DFT results

[harmonic transition-state theory on rev-vdW-DF2] CH3N(CH2)CH3* -> CH3N(CH)CH3* + H* on δ-Ni2Si(100) with Ni termination, in the b < a < c setting (remark: this method missed its lab check on barriers): log10 of the forward rate constant in s⁻¹ (200 °C) = 5.3, log10 of the forward rate constant in s⁻¹ (300 °C) = 6.6, log10 of the forward rate constant in s⁻¹ (400 °C) = 7.5, log10 of the backward rate constant in s⁻¹ (300 °C, per site at unit coverages) = 8.3
[harmonic transition-state theory on RPBE//rev-vdW-DF2] H loss from cyclo[C(CH2CH3)CH(O)CHCHCHCH]* to the surface, giving cyclo[C(CH2CH2)CH(O)CHCHCHCH]* + H*, on Ru(10-11): log10 of the forward rate constant in s⁻¹ (200 °C) = 5.0, log10 of the forward rate constant in s⁻¹ (300 °C) = 6.2, log10 of the forward rate constant in s⁻¹ (400 °C) = 7.0, log10 of the backward rate constant in s⁻¹ (300 °C, per site at unit coverages) = 6.3
[DFT (r2SCAN)] CoSi2 (Fm-3m), fluorite-type structure, under a constant hydrostatic pressure of 8 GPa, in tension along [100], other stresses relaxed, stress and strain counted from the hydrostatic state (remark: run without spin, though a magnetic state lies lower at the highest stress): true tensile stress (at 1% tensile strain) = 1.56 GPa, true tensile stress (at 2.5% tensile strain) = 3.65 GPa, true tensile stress (at 5% tensile strain) = 6.90 GPa, true tensile stress (at 7.5% tensile strain) = 9.84 GPa, true tensile stress (at 10% tensile strain) = 12.5 GPa, true tensile stress (at 12.5% tensile strain) = 14.8 GPa
[ωB97X-D3(BJ)] gaseous CF2ICF2I⁺, doublet, rearranged, cation of: tetrafluoro-1,2-diiodoethane: shortest C-I distance = 2.182 Å, shortest C-F distance = 1.319 Å, C-C distance = 1.562 Å
[DFT (PBEsol)] a-SiO2 surface at a coverage of 4.1 OH/nm², band of the Si-O stretch of O bonded to Hf and Si (mixed with the antisymmetric Hf-O stretch of O bonded to Hf and Si; the 2nd highest in wavenumber of 3 such; one mode per cell) at the reacting site after the step O-H* + (O)2HfCl2* → (O)3HfCl* + HCl (earlier: HfCl4 binds at O-H and loses Cl as HCl, then the grafted group loses Cl as HCl to another O-H), lateral cell size 1.5 nm² (remark: one small patch, and a learned potential made the glass; the product may have lower forms): mean length of the stretching bonds = 1.622 Å
[r2SCAN+rVV10] polar orthorhombic (Pca21) HfO2, (111) film at +2% biaxial strain, single domain, axis 1 the long one and 3 along the polarization as counted from fluorite (remark: not checked against measurements): piezoelectric constant d33,f of a clamped film (along its normal) = -1.06 pm/V
[HSE06 on r2SCAN geometries] amorphous InGaZnO4, In atom (bonded to 5 O; to 4 O without the defect; 2.72 Å from the defect) at interstitial H (charge +1; as a hydroxyl; nearest metals Ga at 2.5 Å, Zn at 2.6 Å, Zn at 2.7 Å, In at 2.7 Å and Zn at 3.1 Å) (remark: such values missed their lab check, which had only other elements; a learned potential made the glass): quadrupole coupling C_Q of ¹¹⁵In = -400 MHz
[DFT (r2SCAN)] C diffusion in bulk bcc W (remark: this method missed its lab check): energy of the substitutional C above the most stable state of C there = 1.44 eV, energy of the interstitial C above the most stable state of C there = 0.00 eV
[DFT (r2SCAN)] interstitial B at the coincidence interface of NiAl(110) with Ru(0001), most stable site, one solute atom per 0.93 nm², matched at 8:15 surface cells, rotated by 30°, Ru strained by -0.2% and -2.2% (remark: an idealized interface, with no sites tried inside the Ru): shortest B-Ni distance from the solute = 1.92 Å, shortest B-Ru distance from the solute = 2.00 Å, shortest B-Al distance from the solute = 2.28 Å, Bader charge of the B solute = -0.59 e, Voronoi volume of the B solute = 8.4 Å³
[r2SCAN+rVV10] HfCl4 adsorbed on β-Si3N4(10-10) with 4.5 NH2 and 4.5 NH per nm², coverage 0.76 per nm², intact (remark: not checked against measurements): adsorption energy (negative if bound) = -2.13 eV
[r2SCAN+rVV10] Si(100)-(2×1), with one H on each dimer atom, Hf atom (in HfI3; bonded to 3 I, and to Si of the surface) of the adsorbed product of the step Si-H* + HfI4 → Si-HfI3* + HI, coverage 0.85 per nm² (remark: the product may have lower forms): shortest bond length Hf-I = 2.66 Å, longest bond length Hf-I = 2.67 Å, bond length Hf-Si (to the surface) = 2.65 Å, height above the adsorbate-free surface's top heavy atom = 2.7 Å
[scalar-relativistic CCSD(T)] free pair of neutral cesium and mercury atoms, lowest-lying state found, central collision (b = 0), energy in the centre-of-mass frame (remark: not checked against measurements): distance of closest approach (at 1 eV) = 2.833 Å, distance of closest approach (at 3 eV) = 2.424 Å, distance of closest approach (at 10 eV) = 1.985 Å, distance of closest approach (at 30 eV) = 1.643 Å, distance of closest approach (at 100 eV) = 1.315 Å, distance of closest approach (at 300 eV) = 1.052 Å
[r2SCAN+rVV10] 5-layer stack of MoS2 in AbA BcB CaC AbA BaB stacking, anion positions in capital letters, lowest atomic plane first (remark: not checked against measurements): valence band maximum relative to the vacuum above (at Γ) = -5.563 eV, share of the valence band maximum on layer 1 from the bottom = 1 %, share of the valence band maximum on layer 2 from the bottom = 12 %, share of the valence band maximum on layer 3 from the bottom = 35 %, share of the valence band maximum on layer 4 from the bottom = 41 %, share of the valence band maximum on layer 5 from the bottom = 11 %
[ωB97M-V//PBE0-D3(BJ)] gas-phase reaction Al(acac)3 + NH3 → Al(NH2)(acac)2 + Hacac, acac: acetylacetonato (remark: not checked against measurements): reaction enthalpy at 298 K = 134.3 kJ/mol, Gibbs energy of reaction at 298 K and 1 bar = 114 kJ/mol, Gibbs energy of reaction at 500 K and 1 bar = 99 kJ/mol, Gibbs energy of reaction at 700 K and 1 bar = 83 kJ/mol
[r2SCAN+rVV10//rev-vdW-DF2] Ir(acac)3* + O* → Ir(CH3C(O)CC(CH3)O)(acac)2* + OH* on Ir(211), acac: acetylacetonate (remark: this method puts whole depositions too far uphill): reaction energy (each species adsorbed separately) = -1.57 eV
[DFT (LDA)] antipolar orthorhombic (Pbca) Hf0.5Zr0.5O2 with Al on 6.25% of the cation sites, compensating vacancies on 1.56% of the O sites and uncompensated vacancies on 3.12% of the O sites, stress-free, one quasi-random Hf15Zr15Al2O61 cell (remark: not checked against measurements): energy relative to the polar Pca21 phase = 1.8 meV per formula unit
[harmonic transition-state theory on RPBE//rev-vdW-DF2] CH3NH* → CH3N* + H* on Co(0001): log10 of the forward rate constant in s⁻¹ (200 °C) = 8.3, log10 of the forward rate constant in s⁻¹ (300 °C) = 9.1, log10 of the forward rate constant in s⁻¹ (400 °C) = 9.8, log10 of the backward rate constant in s⁻¹ (300 °C, per site at unit coverages) = 3.8
[scalar-relativistic LDA] an isolated pair of neutral Mn and Au atoms, lowest electronic state found, relative to the separate atoms (remark: not checked against measurements): interaction energy (0.3 Å apart) = 10808.0 eV, interaction energy (0.35 Å apart) = 7163.6 eV, interaction energy (0.4 Å apart) = 4861.6 eV, interaction energy (0.45 Å apart) = 3411.2 eV, interaction energy (0.5 Å apart) = 2461.3 eV, interaction energy (0.6 Å apart) = 1335.7 eV
[r2SCAN on r2SCAN+rVV10 geometries] V-doped 2H-WS2 (P63/mmc, 12.5% of W sites substituted, 2.3×10²¹ cm⁻³), layered bulk, neutral dopants in a periodic supercell, undoped r2SCAN+rVV10 lattice parameters, without SOC (remark: not checked against measurements): shift on doping of the lowest level into which the valence band edge splits (minority spin) = -0.865 eV, spectral weight of the lowest level into which the valence band edge splits (minority spin) = 8 %, shift on doping of the second-lowest level into which the valence band edge splits (minority spin) = 0.259 eV, spectral weight of the second-lowest level into which the valence band edge splits (minority spin) = 91 %
[LAK on r2SCAN geometries] amorphous In-Ga oxide (In:Ga = 1:2), H atom (neighbours Ga at 1.72 Å (which has 4 O), Ga at 1.82 Å (4 O); nearest O at 2.31 and 2.41 Å) at an O vacancy holding one H (charge +1; as H on metal; the missing O was bonded to 4 Ga; nearest metals Ga at 1.8 Å, Ga at 2.0 Å, Ga at 2.2 Å, Ga at 2.2 Å and Ga at 3.3 Å) (remark: such values missed their lab check, which had only other elements; a learned potential made the glass): quadrupole coupling C_Q of ²H = -0.041 MHz, field-gradient asymmetry η = 0.61
[RPBE on rescaled r2SCAN geometries] copper dialuminide (I4/mcm, no. 140), H_i migration (remark: not checked against measurements; in at least one functional the barrier is too small to resolve): migration barrier for diffusion along [001] (without zero-point energy) = 0.09 eV, migration barrier for diffusion along [001] (with zero-point energy from r2SCAN) = 0.04 eV
[LC-ωPBE-D3(BJ)/SMD//B3LYP-D4] reaction in water of the HF2⁻ anion with the silicon nitride model compound Si(NH2)3-NHSiH3 to break the Si–N bond, 3 additional explicit water molecules, 1 M etchant, associative mechanism (remark: this method missed its lab check): Gibbs energy of the fourth transition state relative to the separated reactants (Si-N breaks, 25 °C) = 19.9 kJ/mol, Gibbs energy of the product complex relative to the separated reactants (25 °C) = -18.4 kJ/mol
[DFT (r2SCAN)] Σ5 (210) symmetric tilt grain boundary about the [001] axis in L12 Al3Sc, with Ta substituting for Al, GB solute coverage = 2.68 atoms nm⁻²: shortest Ta-Al distance = 2.75 Å, shortest Ta-Sc distance = 2.98 Å, expansion normal to the boundary, relative to the clean one = 0.09 Å
[ωB97M-V/SMD//B3LYP-D4] reaction in which H2O2 in water oxidizes the germanium–sulfur bond of the GeS2 model cluster GeH2(OH)-SGeH3, stepwise oxidative pathway, 1 M etchant, 3 added explicit waters (remark: this method missed its lab check; probably too high, as this functional overestimates saddles with a long O-O bond): Gibbs energy of the first transition state relative to the separated reactants (S-O forms, O-O breaks and 2 H transfers, 25 °C) = 165.1 kJ/mol